low-density amorphous InGaZnO₄ (5.24 g/cm³), Ga atom (bonded to 4 O at 1.82 to 1.88 Å) (the lower in coupling of 2 such), pristine, quenched model 5
functional: HSE06 on r2SCAN geometries
remark: such values missed their lab check; a learned potential made the glass
⁷¹Ga quadrupolar coupling constant C_Q: 12.7 MHz